{"formula": "3C-SiC", "sg": "F-43m", "case": "complex of H in an interstitial position and H in an interstitial position, 3C polytype, charge 0, Cs symmetry, local vibrational mode: the 2nd highest of 5, mainly a stretch of Si-H", "xc": "r2SCAN", "single-mode anharmonic fundamental ν_01 [cm-1]": 2203, "anharmonic v = 0 → 2 transition wavenumber [cm-1]": 4348, "ν_anh(0→1) with D replacing H [cm-1]": 1591, "hydrogen-to-deuterium ratio of anharmonic vibrational wavenumbers": 1.385, "relative anharmonic correction to the harmonic frequency [%]": -2.6}
{"formula": "GaP", "case": "complex of H in an interstitial position and H in an interstitial position, charge 0, D2d symmetry, local vibrational mode: the highest of 3, mainly a stretch of H-H", "xc": "r2SCAN", "single-mode anharmonic fundamental ν_01 [cm-1]": 3806, "anharmonic v = 0 → 2 transition wavenumber [cm-1]": 7297, "anharmonic fundamental ν_01 of the doubly deuterated isotopologue (both H → D) [cm-1]": 2757, "hydrogen-to-deuterium ratio of anharmonic vibrational wavenumbers": 1.381, "relative anharmonic correction to the harmonic frequency [%]": -7.4}